Simulation summary

According to r2SCAN on HSE06 geometries, substitutional Co on the Hf site in monoclinic hafnia [P2₁/c, monoclinic] (charge +1, spin 1, about C1 symmetry, nucleus: O with 3 Hf at 2.04 to 2.17 Å, 4.01 Å from the atom with the most spin) (remark: a lower, rearranged state exists; the ground state is unsure) has a nuclear quadrupole coupling constant of ¹⁷O of 1.14 MHz and a Voronoi spin population of the atom of 0.055 electrons.
At the r2SCAN on HSE06 geometries level, B on Si's site next to C on O's site in alpha-quartz SiO2 [P3221] (charge 0, spin 1/2, about C1 symmetry, nucleus: O with 1 C at 1.38 Å and 1 Si at 1.63 Å, 1.38 Å from the atom with the most spin) shows a nuclear quadrupole coupling constant of ¹⁷O of -9.55 MHz and a Voronoi spin population of the atom of 0.117 electrons.
According to r2SCAN on HSE06 geometries, a defect pair of substitutional Si on the Al site and an Al vacancy defect in corundum (aluminum oxide) (charge -1, spin 1/2, about C1 symmetry, nucleus: O with 3 Al at 1.87 to 1.99 Å, with the most spin) has a nuclear quadrupole coupling constant of ¹⁷O of -11.1 MHz and a Voronoi spin population of the atom of 0.704 electrons.